First-principles data

the reaction AlClI* → AlCl* + I* on Al/Co-terminated CoAl(110) was studied in harmonic transition-state theory on optB88-vdW//rev-vdW-DF2 (remark: the same calculation in rev-vdW-DF2 missed its lab check on barriers), where its log10(k$_{rev}$/s⁻¹) at 300 °C, per site at unit coverages equals 9.6.

Within transition-state theory on rev-vdW-DF2//r2SCAN+rVV10, the reaction aniline → NHPh* + H* (by N-H scission, opening one of the surface's Si-Ge bonds) on H-covered Si$_{0.5}$Ge$_{0.5}$(100)-(2×1) in which both atoms of every dimer carry one H each (cell footprint 1.22 nm², gas pressure set to 10 Pa) (remark: this method missed its lab check on sticking probabilities; one random arrangement of the alloy) is found to have an Arrhenius activation energy referenced to the adsorbed state at 250 °C of 0.85 eV, a log10 of the surface reaction rate constant relative to the adsorbed state, k in s⁻¹, T = 250 °C of 3.1, a lg(k$_{rev}$/s⁻¹), T = 250 °C of 3.2 and a log10 of the forward rate per site in s⁻¹ at 250 °C, ignoring the reverse reaction of -6.1.

the reaction Ru(dmbd)(CO)2* → Ru(CO)2* + dmbd* on Ru(10-11) (dmbd: 2,3-dimethylbutadiene) was studied in rev-vdW-DF2 (remark: DFT didn't follow the whole path), where its Ru-C bond length in the transition state (breaking bond) equals 2.89 Å, its modulus of the imaginary harmonic frequency of the transition structure on a rigid slab equals 69 cm⁻¹, its Bader charge on the adsorbate in the transition state (net) equals -1.32 e and its ZPVE correction to the forward barrier height equals -0.16 eV.

Within RPBE at r2SCAN's lattice, $\mathrm{F_{i}}$ in wurtzite gallium nitride [P6$_3$mc, hexagonal] (charge -1, C3v symmetry, local vibrational mode: the 3rd highest of 4 found about its light atoms, 2-fold degenerate, in a phonon gap) (remark: its lab check passed, but had no case like this; further local modes may be missing) is found to have a harmonic vibrational frequency of 398 cm⁻¹.

Within PBEsol on HSE06 geometries, interstitial H next to interstitial O in 4H-SiC [P63mc] (4H polytype, charge 0, spin 1/2, about C1 symmetry, nucleus: Si with 4 C at 1.87 to 1.90 Å, 2.75 Å from the atom with the most spin) (remark: this charge is never the stable one; the isotropic part lacks core polarization) is found to have an isotropic ²⁹Si hyperfine parameter A$_{iso}$ of 0.61 MHz and an anisotropic ²⁹Si hyperfine constant b (A∥ = a + 2b) of -2.22 MHz.

Within r2SCAN on r2SCAN+rVV10 geometries, a C atom (bonded to O and 2 C, and to O of the surface) of intact adsorbed hexafluoroacetylacetone (enol) on amorphous HfO2 with 6.7 OH per nm² (coverage 0.84 per nm²) (remark: one small patch, and a learned potential made the glass; at best metastable, as a reacted form is lower; a bond of the surface opens) is found to have a Bader atomic charge q(C) in the electronic ground state of 1.11 e, an atoms-in-molecules (AIM) charge on C with the core vacancy present and its charge counted of -0.03 e and a Bader electrons gained by the adsorbate upon core-hole creation (overestimates the charge transfer) of 0.66.

Within RPBE-D3//r2SCAN+rVV10, dimethylaluminum chloride (DMAC) adsorbed on H-terminated Si(111) with one H per outermost Si atom (non-dissociative adsorption, θ = 0.87 nm⁻²) (remark: not checked against measurements) is found to have an E$_{ad}$ with ½ E([AlMe2Cl]2) as the gas-phase reference of 0.13 eV.

An O atom (bonded to 3 In; 2.88 Å from the defect) at an O vacancy holding one H (charge +1; as H on metal; the missing O was bonded to 3 In; nearest metals In at 2.0 Å, In at 2.2 Å, In at 2.2 Å, Ga at 3.0 Å and Zn at 3.1 Å) in a-In–Ga–Zn–O with cation ratio In:Ga:Zn = 4:2:3 was studied in HSE06 on r2SCAN geometries (remark: such values missed their lab check; a learned potential made the glass), where its ¹⁷O NMR quadrupolar coupling parameter C_Q equals 5.79 MHz.

The reaction Zr(CH3CN)* + 4 F* → Zr vacancy + ZrF4(CH3CN)(g) at a top Zr atom (originally bonded to 6 F) on (100) surface of β-ZrF$_4$ (surface area of 1.54 nm² per cell) was studied in rev-vdW-DF2//r2SCAN+rVV10 (remark: not checked against measurements), where its E$_{des}$(etch product) equals 3.22 eV.

The reaction Zn* + 2 Cl* + 2 PMe3(g) → Zn vacancy + ZnCl2(PMe3)2(g) at a top Zn atom (originally bonded to 4 Cl) on (100) surface of δ-ZnCl$_2$ (surface area of 1.82 nm² per cell) was studied in r2SCAN+rVV10 (remark: not checked against measurements), where its energy of the overall reaction per atom removed equals 0.32 eV.

(111) cleavage with Cu replacing Al atoms at the fracture plane in cubic aluminum (Al) [Fm-3m, cubic] (Cu areal density 3.63 nm⁻², i.e. 1 per 4 in-plane primitive cells, uncharged cell, interlayer spacing 2.30 Å at the cut) was studied in DFT (r2SCAN) (remark: not checked against measurements), where its relaxed work of separation W$_{sep}$ (both surfaces combined) equals 1.925 J m-2.

Within HSE06-D3(BJ)//r2SCAN+rVV10, the reaction H2O(g) → OH* + H* (dissociative adsorption; OH goes to the In atom and H to the P atom) at two top atoms that surface each other across a trough (bare In and bare P) on adsorbate-free InP(110) (in-plane supercell area of 1.47 nm²) (remark: not checked against measurements) is found to have a pre-reaction adsorption energy (negative = energetically favorable) of -0.93 eV and an E$_{rxn}$ of the product vs. separated reactants of -0.14 eV.